LiOH·2H2O (P1) was studied in r2SCAN+rVV10, where its net magnetic moment equals 0.00 μB per atom.

Within DFT (PBE), EuCr2Si2B (P4/mmm) is found to have a net magnetic moment of 0.98 μB per atom.

BaGa2Se4 (P4/nbm) was studied in r2SCAN meta-GGA, where its net magnetic moment equals 0.00 μB per atom.

inverse Heusler TiFe2Co was studied in r2SCAN meta-GGA, where its net magnetic moment equals 1.27 μB per atom.

H2Si3O5 (Ama2) was studied in r2SCAN meta-GGA, where its net magnetic moment equals 0.00 μB per atom.

Within r2SCAN meta-GGA, LiScGe (P-62m) is found to have a net magnetic moment of 0.00 μB per atom.

Within DFT (PBE), RbSbCl6 (F-43m) is found to have a net magnetic moment of 0.00 μB per atom.

EuTaN2 (Fd-3m) was studied in r2SCAN meta-GGA, where its net magnetic moment equals 1.67 μB per atom.

NaCl-type SnSe was studied in vdW-DF-cx, where its net magnetic moment equals 0.00 μB per atom.

Ni3Fe2O6 (C2/m) was studied in r2SCAN meta-GGA, where its net magnetic moment equals 0.36 μB per atom.

Within r2SCAN meta-GGA, Pa2USn (P4/mmm) is found to have a net magnetic moment of 0.00 μB per atom.

Within r2SCAN meta-GGA, YAg2 (I4/mmm) is found to have a net magnetic moment of 0.00 μB per atom.

Ni2RhB (Cmcm) was studied in r2SCAN meta-GGA (remark: the magnetic order is undecided), where its net magnetic moment equals 0.14 μB per atom.

Within r2SCAN+U+rVV10, Bi2MnFeO6 (Cm) is found to have a net magnetic moment of 0.00 μB per atom.

Within r2SCAN+U, KNiO2 (Pna2_1) is found to have a net magnetic moment of 0.00 μB per atom.

Within r2SCAN+rVV10, VPS4 (C2/m) is found to have a net magnetic moment of 0.00 μB per atom.

Within DFT (PBEsol), MnVO3F3 (R3) is found to have a net magnetic moment of 0.00 μB per atom.

Rb3Ca2H7 (I4/mmm) was studied in DFT (PBE), where its net magnetic moment equals 0.00 μB per atom.

Within r2SCAN meta-GGA, Pt3Pb4Bi (P63/mmc) is found to have a net magnetic moment of 0.00 μB per atom.

Within DFT (PBEsol), alpha-AgVO3 is found to have a net magnetic moment of 0.00 μB per atom.

BaSrAu4O4 (I-4m2) was studied in r2SCAN+rVV10, where its net magnetic moment equals 0.00 μB per atom.

Within r2SCAN meta-GGA, HfCoH6 (C2/c) is found to have a net magnetic moment of 0.12 μB per atom.

Within r2SCAN meta-GGA, Ba3LaBi3 (R3c) is found to have a net magnetic moment of 0.00 μB per atom.

K4(CO3)(O2) (P2_1) was studied in r2SCAN meta-GGA, where its net magnetic moment equals 0.00 μB per atom.

MnFeO3 (C2/c) was studied in r2SCAN+U, where its net magnetic moment equals 0.00 μB per atom.

antiperovskite Ag3SI (Pm-3m) was studied in r2SCAN+rVV10, where its net magnetic moment equals 0.00 μB per atom.

BAsO3 (Pbcm) was studied in r2SCAN+rVV10, where its net magnetic moment equals 0.00 μB per atom.

Within r2SCAN+U, Mg2MnCrO6 (P1) is found to have a net magnetic moment of 0.50 μB per atom.

SrCu (P6/mmm) was studied in r2SCAN meta-GGA, where its net magnetic moment equals 0.00 μB per atom.

Within r2SCAN+U, KMo2O6 (P4/m) (remark: the magnetic order is undecided) is found to have a net magnetic moment of 0.04 μB per atom.

Na(HF)2F·H2O (C2) was studied in r2SCAN+rVV10, where its net magnetic moment equals 0.00 μB per atom.

Within DFT (PBE), Zr2MnCo4Sn (I4_1/amd) is found to have a net magnetic moment of 0.88 μB per atom.